First-principles data

Formula	Space group	Theory	Result
La6Ge2AsTe3	C2/m	r2SCAN+rVV10	nearest neighbours (La–Ge) 3.04 Å; nearest neighbours (La–As) 3.08 Å; nearest neighbours (La–Te) 3.29 Å
CoAgBaF6	No. 1	r2SCAN+U	nearest neighbours (Co–F) 1.86 Å; nearest neighbours (Ag–F) 2.49 Å; nearest neighbours (Ba–F) 2.68 Å
Sm2SeO6	No. 14	r2SCAN	nearest neighbours (Se–O) 1.78 Å; nearest neighbours (Sm–O) 2.35 Å
Ga2PdLa	No. 166	r2SCAN	nearest neighbours (Pd–Ga) 2.57 Å; nearest neighbours (La–Ga) 3.17 Å
Zn9Pt2Sr	No. 141	r2SCAN	nearest neighbours (Pt–Zn) 2.59 Å; nearest neighbours (Sr–Zn) 3.35 Å
SnInTlBr6	No. 149	r2SCAN+rVV10	nearest neighbours (In–Br) 2.70 Å; nearest neighbours (Sn–Br) 2.97 Å; nearest neighbours (Tl–Br) 3.26 Å
AuRu2La4	No. 9	r2SCAN	nearest neighbours (La–Ru) 2.49 Å; nearest neighbours (Ru–Au) 2.95 Å
Os2CuF12	No. 2	r2SCAN+U+rVV10	nearest neighbours (Os–F) 1.84 Å; nearest neighbours (Cu–F) 1.91 Å
Ir3NiSi2	No. 115	r2SCAN	nearest neighbours (Ir–Si) 2.39 Å; nearest neighbours (Ni–Si) 2.39 Å
C6H16N6NiS2	P-1	r2SCAN+rVV10	nearest neighbours (N–H) 1.01 Å; nearest neighbours (C–H) 1.09 Å; nearest neighbours (C–N) 1.30 Å; nearest neighbours (N–N) 1.45 Å; nearest neighbours (C–S) 1.74 Å; nearest neighbours (Ni–N) 1.95 Å
Zn2CdK2S4	No. 12	r2SCAN	nearest neighbours (Zn–S) 2.29 Å; nearest neighbours (Cd–S) 2.65 Å; nearest neighbours (K–S) 3.29 Å
Ga3Zr2Mg3	No. 47	r2SCAN	nearest neighbours (Zr–Ga) 2.88 Å; nearest neighbours (Mg–Ga) 2.93 Å; nearest neighbours (Mg–Mg) 2.93 Å